We ran ωB97X-D3(BJ) on the product complex (PC) for Ir(CH$_{3}$O)F$_{5}$ + CH$_{3}$OH → Ir(CH$_{3}$O)$_{2}$F$_{4}$ + HF (protolysis, gas phase) (quartet spin state) and found that its H-F distance (bond that the reaction forms) is 0.94 Å and its H-F Mayer bond order (bond that the reaction forms) is 0.92.

When H interstitial in amorphous In-Mg-O (In:Mg = 5:1) is calculated with r²SCAN (remark: a learned potential made the glass; not checked against measurements; the RPA puts such levels lower in energy), the standard deviation over sites of the transition level (+1/-1, counting only the hydride at -1) is 0.20 eV.